| Crystal | Symmetry | System | Theory | Result | experiment |
|---|---|---|---|---|---|
| PbGe2Si2 | Imm2 | - | r2SCAN-L | volume 24.9 Å³ per atom | - |
| NbTaK2O6 | Imm2 | (010) in-plane biaxial strain of +1% | DD-r2SCANH+SOC | calculated band gap 4.31 eV | unstrained KTa0.5Nb0.5O3 (alloy): band gap = 3.6 eV |